Simulation summary

Mg5Se4Te [Imm2] by DFT (PBEsol) → density 3.417 g/cm³, mean nearest-neighbor separation 2.590 Å, a-axis length 4.271 Å, unit-cell parameter b 21.39 Å, cell parameter along the c axis 6.010 Å, avg. NN distance at the Mg site (4 neighbors) 2.615 Å
Zr2Ir3Pt3B2 [P4mm] by DFT (PBE) → density 15.02 g/cm³, mean nearest-neighbor separation 2.234 Å, a-axis length 3.972 Å, cell parameter along the c axis 9.571 Å, mean first-shell distance at the Zr site 3.001 Å
GeIn2S2Te2 [Imm2] by r2SCAN meta-GGA → density 5.623 g/cm³, mean nearest-neighbor separation 2.593 Å, a-axis length 5.561 Å, unit-cell parameter b 5.922 Å, cell parameter along the c axis 11.15 Å, avg. NN distance at the In site (6 neighbors) 2.845 Å
MgCdGe2O4 [Pm] by r2SCAN meta-GGA → density 5.055 g/cm³, mean nearest-neighbor separation 1.918 Å, a-axis length 4.886 Å, unit-cell parameter b 3.095 Å, cell parameter along the c axis 7.582 Å, ∠(a, c) of the conventional cell 97.56 degrees